Mo(110), with half a layer of O in threefold hollows (2×1), surface Mo atom (bonded to 10 Mo, and to O of the adsorbate; 1.2 Å below the adsorbate-free surface's top heavy atom) beside reacted BuPO3H2 (split into C4H10O3P (on Mo) and H (on O)), coverage 0.55 per nm²
functional: r2SCAN+rVV10
remark: other products may be lower
minimum bond distance r_min(Mo–Mo): 2.55 Å
longest Mo–Mo bond: 3.21 Å
d(Mo–O_ads): 2.16 Å